PBEsol on HSE06 geometries gives an O vacancy with added F (charge -1; 1.6 Å into the amorphous HfO2 from the interface; nearest its centre are F at 0.0 Å, Hf at 2.1 Å and Hf at 2.2 Å) in a stack of amorphous HfO2 film on amorphous SiO2 (remark: atoms' shifts narrowly missed their lab check; one small model of the interface; includes a wider rearrangement of the stack; atoms move off their sites) a defect-induced initial-state O 1s CLS of a single atom at 3.5 Å from the centre of the defect of -0.50 eV, a defect-induced initial-state Si 2p CLS of a single atom at 3.6 Å from the centre of the defect of -0.83 eV, a defect-induced initial-state O 1s CLS of a single atom at 3.6 Å from the centre of the defect of -0.37 eV and a defect-induced initial-state O 1s CLS of a single atom at 3.9 Å from the centre of the defect of -0.38 eV. PBEsol on r2SCAN geometries predicts that interstitial N (1.7 Å into the monoclinic HfO2(010) from the electrode's outer plane; nearest its centre are N at 0.0 Å, Ti at 1.9 Å and Ti at 1.9 Å) in a stack of (010)-oriented monoclinic HfO2 between two (001)-oriented TiN electrodes with O added at an areal density of 3.7 nm⁻² (remark: atoms' shifts narrowly missed their lab check; one small model of the interface; includes a wider rearrangement of the stack) has a defect-induced initial-state O 1s CLS of a single atom at 3.0 Å from the centre of the defect of 0.01 eV, a defect-induced initial-state O 1s CLS of a single atom at 3.2 Å from the centre of the defect of -0.01 eV, an initial-state contribution to the defect-induced O 1s binding-energy shift ΔEB of an individual atom 3.3 Å from the defect center (algebraically 3rd highest of 3 distinct shifts at that distance) of -0.09 eV, a defect-induced ΔEB(O 1s) (initial state, one atom 3.3 Å from the defect center, 2nd highest of 3 distinct values there) of 0.03 eV, a defect-induced initial-state O 1s binding-energy shift for one atom 3.3 Å from the defect center (highest value among 3 site types at that distance) of 0.17 eV and a defect-induced initial-state O 1s CLS of a single atom at 3.5 Å from the centre of the defect of -0.02 eV. PBEsol on HSE06 geometries gives interstitial H (charge -1; 0.6 Å into the amorphous SiO2 from the interface; nearest its centre are H at 0.0 Å, O at 1.0 Å and C at 1.9 Å) in a stack of SiO2 on 4H-SiC(1-100) (remark: atoms' shifts narrowly missed their lab check; one small model of the interface; the H stays a proton, with its electrons on the stack's own atoms) a defect-induced initial-state O 1s CLS of a single atom at 2.9 Å from the centre of the defect of -0.65 eV, an initial-state Si 2p binding-energy shift caused by the defect (one atom 3.1 Å from the defect's centre, the 4th highest in value of 4 sorts there) of -0.93 eV, an initial-state contribution to the defect-induced Si 2p binding-energy shift ΔEB of an individual atom 3.1 Å from the defect center (algebraically 3rd highest of 4 distinct shifts at that distance) of -0.76 eV, a defect-induced ΔEB(Si 2p) (initial state, one atom 3.1 Å from the defect center, 2nd highest of 4 distinct values there) of -0.55 eV, a defect-induced initial-state Si 2p binding-energy shift for one atom 3.1 Å from the defect center (highest value among 4 site types at that distance) of -0.40 eV and a defect-induced initial-state C 1s CLS of a single atom at 3.2 Å from the centre of the defect of -0.38 eV. PBEsol on HSE06 geometries gives interstitial H (charge -1; at the interface; nearest its centre are H at 0.0 Å, Si at 1.5 Å and O at 2.3 Å) in a stack of model structure 2 for the SiO2-on-Si(001) system (remark: atoms' shifts narrowly missed their lab check; one small model of the interface) a defect-induced initial-state O 1s CLS of a single atom at 2.9 Å from the centre of the defect of -0.27 eV, a defect-induced initial-state O 1s CLS of a single atom at 3.0 Å from the centre of the defect of -0.31 eV, a defect-induced initial-state Si 2p CLS of a single atom at 3.0 Å from the centre of the defect of -0.39 eV, a defect-induced initial-state Si 2p CLS of a single atom at 3.2 Å from the centre of the defect of -0.39 eV, a defect-induced initial-state Si 2p CLS of a single atom at 3.4 Å from the centre of the defect of -0.24 eV and a defect-induced initial-state O 1s CLS of a single atom at 3.4 Å from the centre of the defect of -0.39 eV. PBEsol on HSE06 geometries gives interstitial H (charge +1; 1.4 Å into the amorphous SiO2 from the interface; nearest its centre are H at 0.0 Å, O at 1.0 Å and O at 2.3 Å) in a stack of SiO2 on Si0.75Ge0.25(001) strained to Si (remark: atoms' shifts narrowly missed their lab check; one small model of the interface; the alloy is an ordered stand-in) a defect-induced initial-state O 1s CLS of a single atom at 1.0 Å from the centre of the defect of 2.99 eV, a defect-induced initial-state O 1s CLS of a single atom at 2.3 Å from the centre of the defect of 0.77 eV, a defect-induced initial-state Si 2p CLS of a single atom at 2.4 Å from the centre of the defect of 1.20 eV, a defect-induced initial-state Si 2p CLS of a single atom at 2.5 Å from the centre of the defect of 0.92 eV, a defect-induced ΔEB(O 1s) (initial state, one atom 2.9 Å from the defect center, lower of 2 distinct values there) of 0.48 eV and a defect-induced O 1s BE shift without final-state effects (one atom 2.9 Å from the defect center, higher signed value of the 2 site types there) of 0.88 eV. PBEsol on HSE06 geometries gives an O vacancy with added H (charge +3; 6.3 Å into the amorphous InGaZnO4 from the interface; nearest its centre are H at 0.0 Å, O at 1.0 Å and O at 1.6 Å) in a stack of amorphous SiO2 film on amorphous InGaZnO4 (remark: atoms' shifts narrowly missed their lab check; one small model of the interface; includes a wider rearrangement of the stack; atoms move off their sites; the passivant doesn't stay bonded at the defect) a defect-induced initial-state O 1s CLS of a single atom at 1.0 Å from the centre of the defect of 1.49 eV, a defect-induced initial-state O 1s CLS of a single atom at 1.6 Å from the centre of the defect of 0.84 eV, a defect-induced initial-state Ga 2p CLS of a single atom at 2.3 Å from the centre of the defect of 0.80 eV, a defect-induced initial-state Zn 2p CLS of a single atom at 2.4 Å from the centre of the defect of 1.09 eV, a defect-induced initial-state In 3d CLS of a single atom at 2.5 Å from the centre of the defect of 0.76 eV and a defect-induced initial-state O 1s CLS of a single atom at 2.6 Å from the centre of the defect of 0.91 eV. PBEsol on HSE06 geometries predicts that a Ge dangling bond (backed by two Si and one Ge) (charge -1; 1.0 Å into the Si0.5Ge0.5 from the interface; nearest its centre are Ge at 0.0 Å, Si at 2.4 Å and Si at 2.5 Å) in a stack of SiO2 on relaxed Si0.5Ge0.5(001) (remark: atoms' shifts narrowly missed their lab check; one small model of the interface; the alloy is an ordered stand-in) has a defect-induced initial-state O 1s CLS of a single atom at 3.2 Å from the centre of the defect of -0.24 eV, a defect-induced initial-state O 1s CLS of a single atom at 3.4 Å from the centre of the defect of -0.27 eV, a defect-induced initial-state Si 2p CLS of a single atom at 3.6 Å from the centre of the defect of -0.34 eV, a defect-induced ΔEB(Si 2p) (initial state, one atom 3.8 Å from the defect center, lower of 2 distinct values there) of -0.34 eV, a defect-induced Si 2p BE shift without final-state effects (one atom 3.8 Å from the defect center, higher signed value of the 2 site types there) of -0.23 eV and a defect-induced initial-state Ge 2p CLS of a single atom at 3.8 Å from the centre of the defect of -0.35 eV.